Pb incorporated on the Ba sublattice in double perovskite Ba2O6ReZn (1 out of 8) was studied in r2SCAN-L (remark: doubtful: it includes the strain energy of another functional's geometry), where its substitution energy E_sub equals 4.41 eV.